{"formula": "indium(II) sulfide", "case": "free-standing 2D crystal", "xc": "r2SCAN+D3(BJ)", "IP [eV]": 6.62}
{"formula": "GeSb2Te4", "case": "sheet, -1% uniaxial strain along a shortest lattice vector", "xc": "r2SCAN", "remark": "doubtful", "IP [eV]": 5.06}